Computed values

Compound	Case	Theory	Remark	Result
V_O with 2 N substituting for 2 adjacent O, near the amorphous HfO2/amorphous InGa3Zn2O8 interface	a-HfO2 side of interface 1, d = 0.2 Å	HISS	one site in one model; a metastable level in HSE06; the glass itself may hold the carrier; includes a wider rearrangement of the stack; the same calculation in HSE06 missed its lab check	(+2/+1) charge transition level above the VBM of amorphous InGa3Zn2O8 3.70 eV
oxygen interstitial close to the amorphous Al2O3/amorphous InGa3Zn2O8 interface	6.4 Å into the amorphous InGa3Zn2O8 from interface 2, bonded to 1 O at charge +2, bonded to 1 Ga + 2 In + 1 Zn at charge -2	TASK	one site in one model; a metastable level in HSE06; the glass itself may hold the carrier; the defect moves or rebonds away from this site; the same calculation in HSE06 missed its lab check	(0/-1) charge transition level above the VBM of amorphous InGa3Zn2O8 0.81 eV; (-1/-2) charge transition level above the VBM of amorphous InGa3Zn2O8 0.26 eV